Computed values

Task: estimate the DFT-r2SCAN result for WC (P-6m2) (WC prototype, [0001] tensile loading, all other stresses zero).
Answer: small-strain Young's modulus 936 GPa

Task: estimate the DFT-r2SCAN result for Pd2Al3 (P-3m1) (D5_13, tensile loading in the [2-1-10] direction under uniaxial stress).
Answer: small-strain Young's modulus 190 GPa

Task: estimate the DFT-r2SCAN result for AlP (F-43m) (tensile axis ∥ [111], all other σ_ij = 0).
Answer: small-strain Young's modulus 162 GPa

Q: What does DFT-r2SCAN give for Sn (I4_1/amd) (tI4 β-Sn-type structure, tension along [110] under uniaxial stress)?
A: The small-strain Young's modulus is 77 GPa.

Q: What does DFT-r2SCAN give for Ag (Fm-3m) (tensile axis ∥ [100], all other σ_ij = 0)?
A: The small-strain Young's modulus is 41 GPa.

Q: What does DFT-r2SCAN give for CuAl2 (I4/mcm) (C16 structure, in tension along [001], other stresses relaxed)?
A: The small-strain Young's modulus is 169 GPa.

Q: What does DFT-r2SCAN give for GeTe (R3m) (polar rhombohedral, tensile loading along [2-1-13] with the other five stress components relaxed)?
A: The small-strain Young's modulus is 28.2 GPa.